Calculated properties

| formula | space group | system | method | remark | low-field Hall coefficient R0 for H ∥ a at T = 295 K [×10⁻¹⁰ m³/C] | 295 K low-field ordinary Hall coefficient (B along c, electrons negative, holes positive) [×10⁻¹⁰ m³/C] | orientation-averaged normal Hall coefficient at 295 K (low field, negative for n-type conduction) [×10⁻¹⁰ m³/C] |
|---|---|---|---|---|---|---|---|
| Nb2OsB2 | P4/mnc, no. 128 | r2SCAN-optimized geometry | r2SCAN + Boltzmann transport with a constant relaxation time | this method missed its lab check on Hall coefficients for a constant mean free path | 4.30 | -6.83 | 0.591 |
| LiZrSe2 | P-3m1 | r2SCAN structure | PBEsol + Boltzmann transport with a constant mean free path | the same calculation in r2SCAN missed its lab check; the lattice has imaginary phonons at 295 K in one or more functionals; so anisotropic that a polycrystal's value can lie far from the mean | -1.62 | -3.83 | -2.36 |